Computed values

* gaseous SiMe(OEt)3, name: triethoxy(methyl)silane: ωB97M-V//ωB97X-D3(BJ) (remark: not checked against measurements) vertical ionization energy 9.94 eV, IE_ad 9.25 eV
* gaseous TaCl5(C2H4), name: pentachloro(ethylene)tantalum: r2SCAN-D4//ωB97X-D3(BJ) (remark: not checked against measurements) vertical ionization energy 9.99 eV, adiabatic ionisation energy to the rearranged cation 9.03 eV, EA_vert 2.09 eV, adiabatic electron affinity 2.67 eV, negative-ion vertical detachment energy 3.22 eV
* gaseous BeBr, name: beryllium monobromide: B2GP-PLYP-D3(BJ)//ωB97X-D3(BJ) (remark: not checked against measurements) vertical ionization energy 8.63 eV, IE_ad 8.54 eV, EA_vert 1.01 eV, adiabatic electron affinity 1.14 eV, negative-ion vertical detachment energy 1.34 eV
* gaseous SnHCl, name: chlorohydridotin: B2GP-PLYP-D3(BJ)//ωB97X-D3(BJ) (remark: not checked against measurements) vertical ionization energy 9.28 eV, adiabatic ionisation energy to the rearranged cation 8.48 eV, EA_vert 1.22 eV, adiabatic electron affinity 1.37 eV, negative-ion vertical detachment energy 1.45 eV
* gaseous B(OEt), name: ethoxoboron: r2SCAN-D4//ωB97X-D3(BJ) (remark: not checked against measurements) vertical ionization energy 8.73 eV, IE_ad 8.45 eV, adiabatic electron affinity (anion is a weakly bound complex of fragments) 1.05 eV, vertical photodetachment energy of the anion (loosely associated fragments) 2.51 eV
* gaseous NiCp, name: (cyclopentadienyl)nickel: ωB97M-V//ωB97X-D3(BJ) vertical ionization energy 6.87 eV, IE_ad 6.92 eV
* gaseous ReMe3, name: trimethylrhenium: CCSD(T)//ωB97X-D3(BJ) vertical ionization energy 6.58 eV
* gaseous Nb(NtBu), name: (tert-butylimido)niobium: B2GP-PLYP-D3(BJ)//ωB97X-D3(BJ) (remark: not checked against measurements; spin-contaminated) vertical ionization energy 6.43 eV, EA_vert 0.72 eV, adiabatic electron affinity 0.77 eV, negative-ion vertical detachment energy 0.77 eV
* gaseous InMe(vinyl), name: methyl(vinyl)indium: B2GP-PLYP-D3(BJ)//ωB97X-D3(BJ) (remark: not checked against measurements) vertical ionization energy 6.91 eV, IE_ad 5.85 eV, EA_vert 0.91 eV, adiabatic electron affinity 1.39 eV, negative-ion vertical detachment energy 1.67 eV
* gaseous TeMe(SH), name: methyl(sulfanyl)tellurium: r2SCAN-D4//ωB97X-D3(BJ) (remark: not checked against measurements) vertical ionization energy 8.23 eV, IE_ad 7.79 eV, adiabatic electron affinity 0.95 eV, negative-ion vertical detachment energy 1.77 eV
* gaseous Y(OMe), name: methoxoyttrium: PBE0-D3(BJ)//ωB97X-D3(BJ) (remark: not checked against measurements) vertical ionization energy 5.89 eV, IE_ad 5.83 eV
* gaseous HfF4(thf), name: tetrafluoro(tetrahydrofuran)hafnium: ωB97M-V//ωB97X-D3(BJ) (remark: not checked against measurements) vertical ionization energy 11.19 eV, AIE (cation is a loosely bound fragment complex) 10.03 eV